DFT results

Compound & Symmetry & System & Functional & Remark & Result \\
\hline
CdAlSbSe & R3m, #160 & - & HSE06, with r2SCAN's spin-orbit correction & - & theoretical band gap in the cell 1.08 eV \\
Fe$_3$AlN$_4$ & P-43m, #215 & - & r2SCAN meta-GGA & - & net moment 0.00 μB per atom \\
CuNi$_2$CrO$_6$ & P1, #1 & - & r2SCAN+U & - & energy of formation -1.31 eV per atom \\
Ca$_3$SnO$_4$ & P2$_1$/c, #14 & - & r2SCAN meta-GGA & - & net moment 0.00 μB per atom \\
CuCF6 & P21 & - & r2SCAN+rVV10 & - & theoretical least direct gap 0.99 eV \\
aluminum phosphate & I4/m, #87 & - & HSE06 hybrid DFT & - & theoretical least direct gap 7.24 eV \\
YMoO3 & Pnma & (121) surface & r2SCAN+U & - & surface energy 1.59 J/m² \\
DyZr$_3$N$_2$ & Imm2, #44 & - & r2SCAN meta-GGA & 4f levels left out & theoretical band gap 0.00 eV \\